HSE06 on r2SCAN+rVV10 geometries predicts that La–Y co-doped polar o-phase Hf₀.₅Zr₀.₅O₂ (Pca2_1) with La on 6.25% and Y on 6.25% of cation sites, compensated by vacancies on 3.12% of O sites (zero external stress, single Hf₁₄Zr₁₄La₂Y₂O₆₂ SQS cell, lowest-lying free (unconstrained) switching path found, 32-f.u. cell) (remark: the saddle is unconfirmed) has a computed band gap Eg (at the transition state) of 4.81 eV.